{"compound": "single Pd adatom at an A step (with a square microfacet) of Cu(111)", "method": "transition-state theory on r²SCAN+rVV10", "remark": "this method missed its lab check on barriers", "periphery-diffusion hopping rate per path along the foot of the step at 25 °C [s⁻¹]": 970000, "periphery-diffusion hopping rate per path along the foot of the step at 100 °C [s⁻¹]": 2e+07, "periphery-diffusion hopping rate per path along the foot of the step at 250 °C [s⁻¹]": 6.1e+08, "periphery-diffusion hopping rate per path along the foot of the step at 400 °C [s⁻¹]": 4.1e+09}
{"compound": "isolated Ta adatom at a close-packed step edge of Nb(110)", "method": "transition-state theory on RPBE with PBEsol's prefactor", "remark": "the same calculation in r2SCAN+rVV10 missed its lab check on barriers; the slab's magnetism may be an artefact", "periphery-diffusion hopping rate per path along the foot of the step at 25 °C [s⁻¹]": 46000, "periphery-diffusion hopping rate per path along the foot of the step at 100 °C [s⁻¹]": 1.5e+06, "periphery-diffusion hopping rate per path along the foot of the step at 250 °C [s⁻¹]": 8.3e+07, "periphery-diffusion hopping rate per path along the foot of the step at 400 °C [s⁻¹]": 7.6e+08}
{"compound": "single Sb adatom at an A step (with a square microfacet) of Pt(111)", "method": "transition-state theory on r²SCAN+rVV10 with PBEsol's prefactor", "remark": "this method missed its lab check on barriers; the slab's magnetism may be an artefact", "periphery-diffusion hopping rate per path along the foot of the step at 25 °C [s⁻¹]": 17, "periphery-diffusion hopping rate per path along the foot of the step at 100 °C [s⁻¹]": 3100, "periphery-diffusion hopping rate per path along the foot of the step at 250 °C [s⁻¹]": 1.2e+06, "periphery-diffusion hopping rate per path along the foot of the step at 400 °C [s⁻¹]": 3.1e+07}